Within BLYP, AsGa2AlP4 (space group P-4m2) (using the InGa2AlP4 cell parameters) is found to have an electronic DOS g(E_F) of 0.036 states/eV per atom. ReMoS2Se2 (space group P3m1) was studied in PBE+D3(BJ), where its electronic DOS g(E_F) equals 0.517 states/eV per atom.